Calculated properties

## ZnCu7 [Fm-3m, cubic], Au_Zn defect, sublattice concentration 1/4
DFT-r2SCAN results
mean density of states in a window of roughly ±0.4 eV centred on EF: 0.279 states/eV per atom

## Pd2ZrLa, slab cut parallel to the (110) plane, about 7 Å thick, orientation given in the ordered crystal's axes, with lutetium in place of the outermost lanthanum
BLYP results
remark: doubtful
mean density of states in a window of roughly ±0.2 eV centred on EF: 0.846 states/eV per atom

## MoY2Ba3O9 [P-3m1, trigonal], neutral Y_Ba defect (site 1 of 2), 30 atoms per supercell
vdW-DF-cx results
remark: doubtful
M_tot per cell: 0.001 μB
largest single-site spin moment (m_max): 0.001 μB

## CuSe2 (copper diselenide) [P63/mmc, hexagonal], (0001) slab, slab thickness = 9.7 Å
DFT-r2SCAN results
mean density of states in a window of roughly ±0.2 eV centred on EF: 0.962 states/eV per atom

## In3AsSSe2 [Pmn21], (100) surface, 8.2 Å film
DFT-r2SCAN results
electron affinity χ: 4.3 eV

## La8SbP3Te4 [R-3m, rhombohedral], Se_P defect, sublattice concentration 1/6
vdW-DF results
mean density of states in a window of roughly ±0.4 eV centred on EF: 0.477 states/eV per atom

## PdIrHfSc(110) [F-43m, cubic], slab thickness = 6.9 Å
DFT-r2SCAN results
work function: 4.0 eV

## Mg3Cd4S6Se [Cm], Cl substituting for S (site 2 of 6), 1 in 12
DFT-PBEsol results
remark: doubtful: it relaxed to a cell whose proportions differ from the given one's by over 8%
substitutional energy: 0.9 eV

## AgPd3Ca2 [R-3m, rhombohedral]
DFT-PBEsol results
elastic stiffness c33: 170.9 GPa
elastic stiffness c44: 34.72 GPa
Poisson's ratio (Voigt–Reuss–Hill average): 0.318

## BiScSe [P4/nmm, tetragonal], neutral O_i defect, 24 atoms per supercell
HSEsol results
mean density of states in a window of roughly ±0.4 eV centred on EF: 0.306 states/eV per atom

## LiO8 [P-1], Mg substituting for Li, 1 in 4
HSE06+D3(BJ) results
remark: doubtful: a missing or small moment may come from starting with too little spin, or none
substitutional energy: -1.4 eV

## ZnGeO3 [Pnma], In substituting for Zn, 1 in 8
DFT-r2SCAN results
remark: doubtful
substitutional energy: 1.5 eV

## Zr3GeO8 [I-42m, tetragonal], Cd_Ge defect, sublattice concentration 1/4
r2SCAN+rVV10 results
calculated largest eigenvalue gap in the neighborhood of the Fermi level: 4.143 eV
calculated electronic gap between occupied and empty levels: 0.000 eV

## V2MoRu [P4/mmm], neutral V-on-Ru antisite, 32-atom cell, from the pure elements
WC results
remark: doubtful: it includes the strain energy of another functional's geometry
energy of formation: 0.3 eV

## Sn2Zn2Ag4S2Te5I [P1, triclinic], middle dopant–dopant configuration
DFT-HSE06 results
remark: doubtful: it includes the strain energy of another functional's geometry
pair interaction energy (negative = attractive): -0.438 eV

## InGaP2 [R-3m], (11-20) surface, 9.9 Å film
DFT-PBEsol results
electron affinity χ: 4.2 eV

## Zr2HfAl4C6 [R-3m, rhombohedral], neutral Al_Hf defect, 52 atoms per supercell
DFT-r2SCAN results
mean outward displacement of first-shell atoms from the defect site: -0.009 Å
maximum host-atom displacement: 0.034 Å

## CrV [Imma, orthorhombic]
DFT-r2SCAN results
mean density of states in a window of roughly ±0.2 eV centred on EF: 0.761 states/eV per atom
Fermi velocity averaged over the Fermi surface: 4.168 10⁵ m/s

## In2Ti3 [R-3m, rhombohedral]
PET-OMat-S (machine-learned potential) results
VRH shear modulus G: 34.61 GPa
Young's modulus (Voigt–Reuss–Hill average): 92.59 GPa
elastic stiffness c11: 168.9 GPa
elastic stiffness c12: 77.46 GPa
elastic stiffness c13: 53.56 GPa
elastic stiffness c33: 153.9 GPa

## PbPd2Ce2(100) [P4/mbm, tetragonal], slab thickness = 3.9 Å
DFT-r2SCAN results
remark: doubtful
mean density of states in a window of roughly ±0.2 eV centred on EF: 3.955 states/eV per atom

## γ-trititanium pentoxide, Li_Ti defect (site 2 of 2), sublattice concentration 1/12
DFT-r2SCAN results
lattice parameter a: 10.07 Å
b lattice parameter: 5.034 Å
unit-cell edge length c: 7.104 Å
average bond length at the dopant site (6 nearest neighbors): 2.125 Å
relative change in volume per atom: -0.898 %

## LaCN2F [Cmcm]
HISS results
calculated largest eigenvalue gap in the neighborhood of the Fermi level: 4.542 eV
calculated electronic gap between occupied and empty levels: 4.542 eV

## Ti2VSi6 [C222]
DFT-HSE06 results
calculated energy gap: 0.0 eV

## MgNb2Ir2 [P4/mbm], (100) surface, 7.6 Å film
DFT-PBEsol results
E_surf: 2.7 J m⁻²